NaTiO5P (Cc)
functional: DFT-PBEsol
magnetic moment per atom: 0.00 μB per atom

famatinite-type Cu3SbSe4
functional: DFT-HSE06
magnetic moment per atom: 0.00 μB per atom